Simulation summary

crystal	system	functional	remark	initial-state chemical shift of the O 1s binding energy from its mean in the defect-free film [eV]	initial-state chemical shift of the O 1s XPS binding energy from the same atom's defect-free value [eV]
amorphous In-Zn-O with In:Zn = 1:2	O atom (neighbours Zn at 1.98 Å (which has 4 O), Zn at 1.99 Å (4 O), Zn at 2.00 Å (4 O), In at 2.08 Å (5 O); 2.38 Å from the defect) at an O vacancy (charge +2; the missing O was bonded to 2 In and 2 Zn; nearest metals In at 2.4 Å, Zn at 2.5 Å, Zn at 2.7 Å, In at 2.8 Å and Zn at 2.9 Å)	r2SCAN	not checked against measurements; a learned potential made the glass; includes a lasting rearrangement of the glass; without the cell's charged background, about 0.2 eV higher per unit of positive charge; with the core hole its sign may differ	0.07	0.66